Computed values

ZnHgCdS3 (P21)
functional: Stillinger-Weber (force field)
remark: without LO-TO splitting
ω_max(Γ): 441 cm^-1

GaIn7P8 (Fmm2), In-site Cd (site 1 of 3), 1 in 14
functional: r²SCAN
a-axis length: 8.272 Å
lattice parameter b: 16.49 Å
c-axis length: 11.70 Å
average of the 4 shortest interatomic distances from the doping site: 2.556 Å
volume change per atom: -0.196 %

V3Ta4 (P6/mmm), neutral vanadium vacancy defect, 28-atom cell, V-rich
functional: HSE
remark: doubtful: it includes the strain energy of another functional's geometry
E_form: 3.24 eV

Pd5S2 (P-1), neutral Pd vacancy defect (4-fold site), 28-atom cell
functional: r²SCAN
average outward relaxation of the first-neighbor shell around the defect: 0.015 Å
largest displacement of a host atom: 0.222 Å

AlGa2AsTe2S (Cm)
functional: GGA-PBEsol
K0: 36 GPa

Cd4SSe3 (C2/m), neutral Se vacancy defect (site 1 of 2), 32-atom cell
functional: HSE
near-Fermi-level density of states (DOS, window half-width ≈ 0.4 eV): 0.103 states/eV per atom

Sc4RhPdGa2 (R-3m), W substituting for Sc (next to 4 Ga, 3 Pd and 1 Rh), 1 in 16
functional: r²SCAN-L
remark: doubtful: it includes the strain energy of another functional's geometry
energy of substitution: 2.50 eV

Ta5HfC6 (P4/mmm), neutral C vacancy defect (site 4 of 4), 48-atom cell
functional: r²SCAN+SOC
near-Fermi-level density of states (DOS, window half-width ≈ 0.4 eV): 0.292 states/eV per atom

Pb2Si5Ge3O18 (Pm)
functional: MACE-MPA-0 (machine-learned potential)
ΔHf: -2.31 eV atom⁻¹

Co2Fe2Mn3(11-20) (R3m), 6.0 Å film
functional: r²SCAN
near-Fermi-level density of states (DOS, window half-width ≈ 0.2 eV): 0.925 states/eV per atom
spin polarisation in the vicinity of the Fermi level: -6.63 %
maximum site-projected spin moment: 3.835 μB

Al6WTa (Cmmm)
functional: EAM (force field)
volume: 16.8 Å3/atom

Al9Ag2Ca3 (C2/m), neutral interstitial Ca, 28-atom cell
functional: HISS
near-Fermi-level density of states (DOS, window half-width ≈ 0.4 eV): 0.270 states/eV per atom

Pd5Ag, (010) film, about 12 Å thick, with Pt for the outermost Pd
functional: HSE
calculated VBM–CBM gap: 0.00 eV

Ti4AlSiC2 (P-6m2), (11-20) surface, 6.1 Å film
functional: HSE12
remark: doubtful: it includes the strain energy of another functional's geometry
γ_surf: 2.67 J m-2

NbSeI3 (C2/c)
functional: r²SCAN+D3(BJ)
a-axis length: 7.140 Å
lattice parameter b: 14.06 Å
c-axis length: 13.75 Å

Hf2ZrSiC4 (P3m1), neutral Hf vacancy (site 2 of 2), 32-atom cell
functional: DD-RSH-CAM
calculated widest DOS gap near the Fermi level EF: 0.661 eV

hcp Pd (P63/mmc)
functional: GGA-PBEsol
remark: doubtful
near-Fermi-level density of states (DOS, window half-width ≈ 0.4 eV): 1.911 states/eV per atom

HfMgN2(10-10) (R-3m), 5.5 Å film
functional: GAM
remark: doubtful: it includes the strain energy of another functional's geometry
γ_surf: 2.86 J m-2

CuMn2As2O8 (P-1), neutral O vacancy defect (site 4 of 4), 26-atom cell, from the pure elements
functional: DFT-LDA
remark: doubtful: it includes the strain energy of another functional's geometry
E_form: 2.23 eV

Zn2PdMg4, (0001)-oriented slab, about 7 Å thick (on the ordered crystal's own axes), with In for the outermost Mg
functional: optB88-vdW
remark: doubtful
near-Fermi-level density of states (DOS, window half-width ≈ 0.2 eV): 0.506 states/eV per atom

RuBiO4 (P21/c)
functional: GGA-PBEsol
shortest interatomic distance: 1.898 Å

SnLi2K2Te4, (110)-oriented slab, about 9 Å thick (on the ordered crystal's own axes), with Se for the outermost Te
functional: N12-SX
calculated minimum direct energy gap: 2.311 eV

CuCa2O3 (Immm)
functional: DFT-LDA
near-Fermi-level density of states (DOS, window half-width ≈ 0.4 eV): 0.120 states/eV per atom

LuY2La3O9 (P3m1), neutral O vacancy defect (next to 6 La), 45-atom cell, from the pure elements
functional: r²SCAN+D3(BJ)-ATM
E_form: 6.92 eV